DFT results

Crystal	Space group	System	Theory	Remark	Result
SiH2N(CH3)2 adsorbed on Si-terminated tetragonal MoSi2(112)	-	-	rev-vdW-DF2	this method missed its lab check	formation energy (against CH4(g), NH3(g), SiH4(g) and H2(g)) -0.11 eV
SiO$_2$/Si$_3$N$_4$ stack	-	Si atom (bonded to 1 O at 1.61 Å, 2 N at 1.67 to 1.80 Å and 1 Cl at 2.02 Å; bonded to the added Cl; 0.8 Å into the amorphous Si3N4 from the interface) at a Si dangling bond (backed by two N and one O) with added Cl (charge 0; 0.1 Å into the amorphous SiO2 from the interface) in a stack	HSE06 ΔSCF	atoms' shifts narrowly missed their lab check; one small model of the interface; the frozen core made Si's shifts 12% too large in test molecules	core-level Si 2p binding-energy shift (relative to the same atom without the defect) 0.69 eV
clean RuAl(110) surface	-	O atom (bonded to 2 Al and 2 Ru of the surface) of reacted NO (split into N (on Al and Ru) and O (on Al and Ru)), θ = 1.00 nm⁻²	r²SCAN+rVV10	other products may be lower	shortest bond length O-Al (to the surface) 1.81 Å; longest bond length O-Al (to the surface) 1.83 Å; shortest bond length O-Ru (to the surface) 2.26 Å; longest bond length O-Ru (to the surface) 2.47 Å; height above the adsorbate-free surface's top heavy atom 1.1 Å
layer of adsorbed NO on Si/Ti-terminated C54-phase TiSi$_2$(131) (lattice parameters a < b < c)	-	lateral cell area: 1.11 nm²	harmonic free energies on RPBE//rev-vdW-DF2	not checked against measurements; rough, and ignores reactions; a lower bound, as no denser layer was counted	equilibrium coverage (200 °C, under 10 Pa of NO) 5.4 per nm²
a parallel bilayer of BN in Ab Bc stacking	-	under a vertical pressure of 0.5 GPa, sites lettered from the bottom, anions in capitals	rev-vdW-DF2	not checked against measurements; sensitive to the choice of valence shells	interlayer spacing between the facing atomic planes 3.237 Å
wz-AlN with a cation-site La concentration of 25%	-	zero pressure, one Al$_{36}$La$_{12}$N$_{48}$ SQS	LDA	the same calculation in r2SCAN+rVV10 missed its lab check	optical permittivity perpendicular to c 6.13; optical permittivity along c 6.17
gaseous Si(O)MeCl⁺	-	doublet, cation of: chloro(methyl)oxosilicon	ωB97X-D3(BJ)	-	zero-point energy 1.127 eV; lowest harmonic wavenumber 73 cm-1; highest harmonic wavenumber 3167 cm-1
a layer of atomic O on the Cu(111) surface	-	15.8 O atoms/nm²	rev-vdW-DF2	this method missed its lab check on pure metals; magnetic, but relaxed without spin; metastable, as a structure with a displaced host atom lies over 1 eV lower	mean adsorption energy per O atom (O taken from gaseous H2O minus H2, negative if exothermic) 2.22 eV
lone silver adatom on the graphene surface	-	-	transition-state theory on rev-vdW-DF2	the same calculation in r2SCAN+rVV10 missed its lab check on barriers; the prefactor is assumed, and may be tenfold off; only a scale, as the barrier is under 3 kT	rate per path of hopping in the easiest direction (25 °C) 6.2e+12 s⁻¹; rate per path of hopping in the easiest direction (100 °C) 7.8e+12 s⁻¹; rate per path of hopping in the easiest direction (250 °C) 1.1e+13 s⁻¹; rate per path of hopping in the easiest direction (400 °C) 1.4e+13 s⁻¹
Cl-passivated Si(001)-(2×1)	-	reaction Si2H6(g) + Cl* → SiH3* + SiH3Cl(g) (exchange with a surface group; the two bonds swap partners) at a surface Ge atom next to Ge, lateral cell area of 2.36 nm²	transition-state theory on HSE06-D3(BJ)//r²SCAN+rVV10	not checked against measurements	log10 of the rate of crossing the barrier in s⁻¹ (from the gas at 1 Torr, per free site, 400 °C) -12.3; log10 of the rate of crossing the barrier in s⁻¹ (from the gas at 1 Torr, per free site, 600 °C) -9.0; log10 of the rate of crossing the barrier in s⁻¹ (from the gas at 1 Torr, per free site, 800 °C) -7.0; log10 of the rate of crossing the barrier in s⁻¹ (from the gas at 1 Torr, per free site, 1000 °C) -5.5; log10 of the rate constant of crossing the barrier in s⁻¹ (from the adsorbed state, 400 °C) -4.5; log10 of the rate constant of crossing the barrier in s⁻¹ (from the adsorbed state, 600 °C) -1.0
rearranged configuration of a-Si$_3$N$_4$ with surface NH$_2$ and NH after F-for-NH$_2$ substitution at 3.4 nm⁻²	-	reaction NH2(surface) + HF(g) → F(surface) + NH3(g), A = 1.16 nm² per surface cell	r²SCAN+rVV10	not checked against measurements; its edge-sharing tetrahedra may be unusually reactive; one patch of a glass that a learned potential made	mean reaction energy (from zero up to this coverage) -0.90 eV; mean reaction energy (from 2.6 per nm² up to this coverage) -0.61 eV
bare cubic TaN(100), distorted	-	reaction H2 → H* + H* (with one H going to the surface's N), slab cell with a surface area of 1.54 nm²	r²SCAN+rVV10	this method missed its lab check on barriers; a structure isn't fully relaxed; the ideal slab's distortion is peculiar to this cell	activation barrier (from the adsorbed state) 0.59 eV; transition-state energy (relative to the separated reactants) 0.40 eV
wurtzite GaN	P63mc	P on Ga's site, charge +2	PBEsol	-	distance from P to N (the 4 nearest N) 1.70 Å; stretching force constant between P and N (the 4 nearest N) 12.2 eV/Å²
amorphous organosilicate dielectric (SiCOH) averaging 0.33 methyl groups per silicon atom (simulated as Si$_{30}$C$_{10}$O$_{55}$H$_{30}$)	-	reaction Si-O + NH3 → Si-NH2 + H-O of one molecule with one Si-O bond, single site chosen for low product energy, bond length: 1.63 Å, attacked Si coordination: 3 O + 1 C, leaving O coordination: 2 Si, bond angle at that O: 151°	r²SCAN on r²SCAN+rVV10 geometries	not checked against measurements; the glass is a bond-switching model	energy of the molecule beside the bond before it reacts (relative to the free gas and the empty glass) -0.04 eV
gas-phase reaction RuOF3 → RuF3 + O	-	-	PBE0-D3(BJ)	not checked against measurements	reaction enthalpy at 298 K 375.8 kJ/mol; reaction entropy at 298 K and 1 bar 138 J/(mol K)
aqueous half-reaction [Cu(H2O)6]²⁺ + e⁻ ⇌ [Cu(H2O)4]⁺ + 2 H2O	-	-	LC-ωPBE-D3(BJ)/SMD//B3LYP-D4 with no outer waters and a literature proton hydration energy	the same calculation in ωB97M-V/SMD missed its lab check; the method's mean absolute error on like measurements is 0.44 V	standard reduction potential vs SHE 0.81 V
gallium zinc oxide (amorphous, 5 Ga per 1 Zn)	-	Ga atom (bonded to 5 O; 3.21 Å from the defect) at an O vacancy (charge 0; the missing O was bonded to 3 Ga; nearest metals Ga at 1.4 Å, Ga at 1.5 Å, Ga at 2.1 Å, Ga at 3.2 Å and Ga at 3.3 Å)	r2SCAN	such values missed their lab check; a learned potential made the glass	quadrupole coupling C_Q of ⁷¹Ga 21.7 MHz; field-gradient asymmetry η 0.81
amorphous-phase AlN	-	reaction Al-N + H2 → Al-H + H-N of one molecule with one Al-N bond, at one 2.09 Å bond picked for a low transition state, with the attacked Al bonded to 4 N, and the leaving N to 4 Al at angles of 107°, 107° and 130° to the bond, before the molecule comes	r²SCAN+rVV10	a learned potential made the glass	Bader charge of the attacked Al 2.39 e; Bader charge of the leaving N -2.40 e
wurtzite Al$_{0.67}$Sc$_{0.33}$N co-doped with Zn (8.33% of cation sites) and Ti (8.33% of cation sites)	-	zero pressure, one Al$_{24}$Sc$_{16}$Ti$_4$Zn$_4$N$_{48}$ SQS	r²SCAN+rVV10	-	effective coordination number of Al 3.9; mean bond length of Al 1.903 Å; effective coordination number of Sc 4.0; mean bond length of Sc 2.080 Å; effective coordination number of Ti 3.9; mean bond length of Ti 1.934 Å
C11b WSi$_2$ grain boundary (asymmetric, 91°, planes (9 -1 2)/(0 1 -5))	-	-	r²SCAN + Landauer transport	this method missed its lab check on pure metals' clean boundaries; a lower structure may exist; sensitive to the cell, as the crystal has few channels	specific resistance 13.3 fΩ m²; mean electron reflection probability (incident from the (9 -1 2) grain) 62.8 %; mean electron reflection probability (incident from the (0 1 -5) grain) 68.1 %; Landauer conductance per area 0.04911 ×10¹⁵ S/m²
reaction Mo((CH3)3CNH)((CH3)3CN)(NH)* → Mo((CH3)3CNH2)((CH3)3CN)N* on Mo/N-terminated β-Mo2N(001)	-	-	harmonic transition-state theory on RPBE//rev-vdW-DF2	-	log10 of the forward rate constant in s⁻¹ (200 °C) -8.2; log10 of the forward rate constant in s⁻¹ (300 °C) -4.5; log10 of the forward rate constant in s⁻¹ (400 °C) -1.9; log10 of the backward rate constant in s⁻¹ (300 °C) -1.4
InP	F-43m	pure shear stress on the (111) plane in the [-1-12] direction	RPBE	past the first instability in r2SCAN	true shear stress (at 31.5% shear strain) 7.49 GPa; true shear stress (at 35% shear strain) 7.41 GPa; true shear stress (at 38.5% shear strain) 6.97 GPa
gaseous GeMeCl3	-	name: trichloro(methyl)germane	ωB97X-D3(BJ)	-	zero-point energy 1.131 eV; lowest harmonic wavenumber 124 cm-1; highest harmonic wavenumber 3187 cm-1
reaction WOCl4(g) → W(s) + 2 Cl2(g) + 1/2 O2(g)	-	-	rev-vdW-DF2	this method missed its lab check, putting depositions too far uphill	electronic reaction energy 7.20 eV; reaction free energy with each gas at 1 bar (200 °C) 6.21 eV; reaction free energy with each gas at 1 bar (300 °C) 6.02 eV; reaction free energy with each gas at 1 bar (400 °C) 5.83 eV